Simulation summary

1. HfWN2 in P-6m2: MACE-MPA-0 (machine-learned potential) formation energy per atom -0.85 eV/atom